DFT results

r²SCAN+U gives Mo₃Fe₂O₈ (space group Cmc2₁) a number of electrons in occupied 3d states per Fe atom of 6.2, a VBM-referenced center of mass of the occupied Fe 3d partial DOS of -3.46 eV, a number of electrons in occupied 4d states per Mo atom of 3.9, a VBM-referenced center of mass of the occupied Mo 4d partial DOS of -4.15 eV, a number of electrons in occupied 2p states per O atom of 4.9 and a VBM-referenced center of mass of the occupied O 2p partial DOS of -4.63 eV.
DFT (r2SCAN) predicts that GaIn₇Ba₂ (space group P4̄m2) has a number of electrons in occupied 4s states per Ga atom of 1.3, a band center ε_4s − EF of occupied Ga states of -5.76 eV, a number of electrons in occupied 4p states per Ga atom of 2.1 and a band center ε_4p − EF of occupied Ga states of -2.83 eV.
DFT (r2SCAN) gives AlIrBa (space group Pnma) a number of electrons in occupied 5p states per Ba atom of 5.9, a band center ε_5p − EF of occupied Ba states of -13.54 eV, a number of electrons in occupied 5d states per Ir atom of 8.5, a band center ε_5d − EF of occupied Ir states of -2.27 eV, a number of electrons in occupied 3p states per Al atom of 2.1 and a band center ε_3p − EF of occupied Al states of -3.36 eV.
r²SCAN+rVV10 gives Mg₃K₂S₄ (space group P2/c) a number of electrons in occupied 3p states per K atom of 6.0, a VBM-referenced center of mass of the occupied K 3p partial DOS of -12.82 eV, a number of electrons in occupied 3p states per S atom of 5.4 and a VBM-referenced center of mass of the occupied S 3p partial DOS of -1.22 eV.